{"formula": "Ba2 Ge1 O2 Te2", "sg": "P21/m", "case": "neutral Te vacancy defect (site 1 of 2), 28-atom cell, chemical potentials of the pure elements", "xc": "PET-MAD-S 1.6+D3(BJ) (machine-learned potential)", "defect formation energy [eV]": 1.75}
{"formula": "In7AlAs8", "sg": "R3m", "case": "neutral As vacancy (site 7 of 8), 48-atom cell, from the pure elements", "xc": "SevenNet-0 (machine-learned potential)", "defect formation energy [eV]": 1.50}